Calculated properties

With optB88-vdW, we obtain for Ti4ZnInN2 (P-6m2, no. 187) a formation energy of -1.27 eV per atom.
With HSE, we obtain for PtSi2 (Cmce, no. 64) a formation energy of -0.42 eV per atom.
With LDA, we obtain for WPd2In (P4/mmm, no. 123) a formation energy of -0.17 eV per atom.
With r2SCAN+rVV10, we obtain for Hf2IrCu (Fm-3m) a formation energy of -0.59 eV per atom.
With LDA, we obtain for LiMgPdSn-type VFeCoSi a formation energy of -0.49 eV per atom.
With PET-OMat-S (machine-learned potential), we obtain for Rb2PdH2 (I4/mmm, no. 139) a formation energy of -0.24 eV per atom.
With WC, we obtain for Y2ZnSnN4 (Pm) (remark: doubtful: it includes the strain energy of another functional's geometry) a formation energy of -0.76 eV per atom.
Calculations on Cd2Zn2S3Se (Cmm2, no. 35) with WC yield a formation energy of -0.68 eV per atom.
Calculations on CsKBiF6 (P3m1, no. 156) with r²SCAN yield a formation energy of -2.61 eV per atom.
Calculations on BeZn2S3 (P3m1) with r²SCAN yield a formation energy of -1.02 eV per atom.
Calculations on MgIn3O (Pm-3m, no. 221) with TM yield a formation energy of -0.24 eV per atom.
With SevenNet-0+D3(BJ) (machine-learned potential), we obtain for LiZrRuSb (F-43m) a formation energy of -0.53 eV per atom.
With LDA, we obtain for Zr2Pd2Ag2InAl (P-4m2, no. 115) (remark: doubtful: it includes the strain energy of another functional's geometry) a formation energy of -0.51 eV per atom.
With rVV10+SOC, we obtain for Mg2Cd2STe3 (Pmm2) a formation energy of -0.73 eV per atom.
Calculations on SrPbS2 (R-3m, no. 166) with vdW-DF2 yield a formation energy of -1.61 eV per atom.
Calculations on ZnMoN2 (P63mc, no. 186) with RPA@r2SCAN (remark: doubtful: it includes the strain energy of another functional's geometry) yield a formation energy of -0.32 eV per atom.